- monoclinic niobium cobalt nickel silicide (Nb₂CoNiSi₄) in Pm: optPBE-vdW (remark: doubtful: it includes the strain energy of another functional's geometry) formation energy per atom -0.4 eV per atom
- trigonal Sn₃Ge₂Si₇ in P3m1: LDA (remark: doubtful: it includes the strain energy of another functional's geometry) formation energy per atom 0.1 eV per atom
- cubic ScPtCuAl intermetallic in F4̄3m: HSE06 formation energy per atom -0.9 eV per atom
- tetragonal sodium uranium oxide (Na₄UO₅) in I4/m: HSE06 formation energy per atom -2.4 eV per atom; vs measured: formation enthalpy -2456.6 kJ/mol (298.15 K, weighted average, selected value, solution calorimetry)
- MnNiAl2 in P4/mmm: GGA-PBEsol formation energy per atom -0.5 eV per atom
- orthorhombic Cs₂SnBrCl₃I₂ in Aem2: r²SCAN formation energy per atom -1.5 eV per atom
- orthorhombic tantalum vanadium oxide (TaVO₄) in Pmc2₁: LDA (remark: doubtful: it includes the strain energy of another functional's geometry) formation energy per atom -2.8 eV per atom
- Zr6HgZn in Pm-3: GGA-PBEsol formation energy per atom -0.2 eV per atom
- cubic potassium sodium uranium chloride (K₂NaUCl₆) in Fm3̄m: HSE06 (remark: doubtful: it includes the strain energy of another functional's geometry) formation energy per atom -2.1 eV per atom
- monoclinic GdIn₄ intermetallic in P2₁/m: MACE-MPA-0 (machine-learned potential) formation energy per atom -0.3 eV per atom
- tetragonal strontium indium nitride (SrInN) in P4/nmm: r²SCAN+rVV10 formation energy per atom -0.7 eV per atom
- rhombohedral lanthanum titanium nickel oxide (La₂TiNiO₆) in R3̄: GGA-PBEsol formation energy per atom -3.0 eV per atom
- tetragonal TiV₅W₂ intermetallic in I4/mmm: RPA@r²SCAN formation energy per atom 0.0 eV per atom
- tetragonal AgAlSiS₄ in I4̄: r²SCAN formation energy per atom -0.9 eV per atom
- trigonal V₃Se₂Te₄ in P3m1: PET-OMat-S (machine-learned potential) (remark: doubtful: it includes the strain energy of another functional's geometry) formation energy per atom -0.4 eV per atom
- Lu6Se5 in C2/m: PET-MAD-S 1.6 (machine-learned potential) formation energy per atom -1.7 eV per atom